amorphous Si<sub>3</sub>N<sub>4</sub> surface with 4.3 NH<sub>2</sub> and 4.3 NH groups per nm² after MoF<sub>6</sub> reacts with N-H* to form N-MoF<sub>5</sub>* and release HF, reaction MoF5* + H2 → MoHF4* + HF, 1.16 nm² cell by HSE06-D3(BJ)//r²SCAN+rVV10 with a ωB97M-V cluster correction (remark: not checked against measurements; its edge-sharing tetrahedra may be unusually reactive; one patch of a glass that a learned potential made; the precursor's own reaction is doubtful; the slab has a lower form) → E(adsorbed products) − E(separated reactants) 0.47 eV, overall reaction energy, separated reactants to separated products 1.10 eV, energy of desorption of the volatile product 0.64 eV
initially bare Cu(111), after adsorbing 6.1 S per nm², reaction S(g) → S(surface), 0.66 nm² cell by rev-vdW-DF2//r²SCAN+rVV10 (remark: r2SCAN+rVV10 missed its lab check) → average ΔE of reaction over the coverage range from zero to the present coverage -4.38 eV
clean (-111)-oriented monoclinic HfO<sub>2</sub> surface, N atom (bonded to 2 C and Hf, and to Hf of the surface; one of 2 alike) of intact adsorbed Hf(NEtMe)4, coverage 0.76 per nm² by HSE06 ΔSCF on r²SCAN+rVV10 geometries (remark: its lab check passed, but had no case like this) → N 1s binding energy (referenced to the vacuum level of the adsorbate-free surface, calibrated to one measured line) 402.78 eV
gas-phase reaction AlHCl2 → AlCl2 + H by r²SCAN+rVV10//PBE0-D3(BJ) (remark: not checked against measurements) → ΔH<sub>r</sub>(T = 298 K) 333.8 kJ/mol
Be and Si co-doped wurtzite AlN (8.33% and 8.33% of cation sites, respectively), stress-free, one quasi-random Al40Be4Si4N48 cell by PBEsol (remark: the same calculation in r2SCAN+rVV10 missed its lab check) → optical dielectric constant normal to the c-axis 4.60, extraordinary component of the high-frequency dielectric tensor, E ∥ c 4.85
an isolated pair of neutral B and Bi atoms, lowest electronic state found by scalar-relativistic r²SCAN → HOMO level at 0.2 Å separation -2.74 eV, HOMO level at 0.25 Å separation -2.89 eV, HOMO level at 0.3 Å separation -3.52 eV, HOMO level at 0.35 Å separation -4.16 eV, HOMO level at 0.4 Å separation -4.36 eV, HOMO level at 0.45 Å separation -4.56 eV
OH-terminated a-InGaZnO<sub>4</sub> (rearranged) after substitution of Br for 3.4 OH per nm², 1.16 nm² cell by r²SCAN+rVV10 (remark: a rebuilt layer, which a real surface needn't reach; from a provisional projection; one patch of a glass that a learned potential made) → pre-modification mean ICOHP of the back bonds to O that survive, at surface Ga that becomes bonded to 1 added Br -5.78 eV, ⟨ICOHP⟩ of intact Ga–O backbonds, after modification, surface Ga with 1 added Br -5.91 eV
amorphous In-Ga-Zn-O (In:Ga:Zn = 2:1:2), O atom (bonded to 1 In, 1 Ga and 1 Zn; 2.77 Å from the defect) at interstitial H (charge -1; as a hydroxyl; nearest metals Zn at 2.3 Å, In at 2.5 Å, Zn at 2.5 Å, In at 2.6 Å and Ga at 2.7 Å) by r²SCAN (remark: not checked against measurements; a learned potential made the glass; it may ionize in a larger cell; metals trap two of the electrons, and in HSE06 such forms are almost never as stable as charge +1; includes a lasting rearrangement of the glass; without the cell's charged background, about 0.2 eV higher per unit of positive charge; with the core hole its sign may differ) → O 1s XPS binding energy shift (initial-state approximation) referenced to the mean of all O sites in the defect-free film 0.26 eV, initial-state O 1s core-level shift (CLS) from the same atom's binding energy in the pristine structure 0.41 eV
1.56 at.% C-substituted Ge (Fd-3m, impurity density 6.8×10²⁰ cm⁻³), periodic array of neutral dopants, at the undoped r2SCAN lattice, site symmetry -43m by r²SCAN (remark: not checked against measurements) → avg. NN bond length at the C atom 2.122 Å, displacement Δr of C relative to the host lattice site 0.00 Å, mean NN distance d<sub>NN</sub> of the replaced atom (undoped host) 2.458 Å
shorted ZrO<sub>2</sub> FeCAP (Pca21 phase, (001) orientation) with RuAl(110) on both sides, 8 cation planes thick, CsCl-type RuAl strained to fit the film, abrupt single-domain model, polarization counted from cubic fluorite by r²SCAN+rVV10 (remark: not checked against measurements) → out-of-plane zero-field polarization of the structure at the film center, relative to cubic fluorite 58.3 μC/cm2, mid-film electric displacement 58.8 μC/cm2, strain normal to the interface at the film's mid-thickness, taking bulk with the same in-plane lattice as zero -0.3 %, bulk value of the average out-of-plane cation–anion polar shift 0.29 Å
short-circuited IrAl(001)/wz-Al<sub>0.67</sub>Sc<sub>0.33</sub>N(0001)/IrAl(001) heterostructure with each electrode terminated by its Ir plane, 8 cation planes thick, ordered alloy with zigzag chains of the rarer cation, CsCl-type IrAl strained to fit the film, abrupt single-domain model by r²SCAN+rVV10 (remark: not checked against measurements; the electrode is strained by up to 5.7%) → P<sub>⊥</sub> (E = 0, mid-film structure, vs. layered hexagonal) 103.5 μC/cm2, mid-film electric displacement 102.1 μC/cm2, strain normal to the interface at the film's mid-thickness, taking bulk with the same in-plane lattice as zero -0.3 %
the gas-phase dissociative ionization e⁻ + MoCp2Br → MoCp2 + Br⁺ + 2 e⁻ by r²SCAN-D4//ωB97X-D3(BJ) (remark: not checked against measurements) → thermodynamic energy threshold E<sub>thr</sub> at 0 K 14.84 eV